Crystal  Symmetry  System  Method  N(E) within ~0.4 eV of E_F [states/eV per atom]
Y2VIr3  R-3m  -  DFT-r2SCAN  0.558
ZrPd6Ga  P4/mmm  In substituting for Pd (next to 2 Ga, 8 Pd and 2 Zr), 1 in 24  DFT-HSE06  0.148